- I4/mmm In(001) on Pm-3m Mg3NF3(100): r2SCAN+rVV10 (remark: this method failed a lab check: work of separation) work of separation W<sub>sep</sub> 0.556 J/m²
- film of rock-salt NiO (100) on orthorhombic CaZrO<sub>3</sub> (010): r2SCAN+rVV10 work of separation W<sub>sep</sub> 1.86 J/m², shortest interatomic distance across the interface 2.05 Å, dipole potential step across the interface -0.0547 eV
- film of tetragonal AgAlS<sub>2</sub> (101) on cubic SrTiO<sub>3</sub> (110): r2SCAN+rVV10 work of separation W<sub>sep</sub> 0.796 J/m², shortest interatomic distance across the interface 1.74 Å, dipole potential step across the interface 0.920 eV
- orthorhombic NdBO<sub>3</sub> (101)/ferroelectric orthorhombic HfO<sub>2</sub> (100): r2SCAN+rVV10 with HSE06 band edges (remark: 4f levels left out) valence band lineup (film measured from the substrate) 0.917 eV, conduction band lineup (film measured from the substrate) 1.30 eV